Computed values

| Compound | Case | Theory | Remark | Closest bonding distance of adsorbate O to surface Sr [angstrom] | Largest change in O-O bond length on adsorption [angstrom] |
|---|---|---|---|---|---|
| O$_{2}$ on the pristine SrO-terminated (001) surface of tetragonal SrTiO$_{3}$ | not dissociated, surface concentration 0.83E14 cm-2 | r2SCAN+rVV10 | the real surface's reconstruction is left out | 2.89 | 0.017 |